DFT results

Crystal & Symmetry & Functional & Remark & Result \\
\hline
AlNbO4 & Cmmm, orthorhombic & AM05 & doubtful: it includes the strain energy of another functional's geometry & relative energy E_rel (reference: I-4m2 structure) -4.40 meV atom⁻¹ \\
Ag2Sb2O7 & C2/m & DFT (r2SCAN) & doubtful: two programs disagree under PBEsol & cell length b 8.748 Å \\
AgIr7 & P4/mmm, tetragonal & optPBE-vdW & without LO-TO splitting & highest optical phonon frequency at Γ 193 cm⁻¹ \\
ZnZrF6 & R-3, rhombohedral & hybrid DFT (HSE06) & - & calculated band gap 8.8 eV \\